Crystal & Space group & Method & Computed band gap [eV] \\
\hline
Tl5Br13 & F23 & r2SCAN+rVV10 & 1.30 \\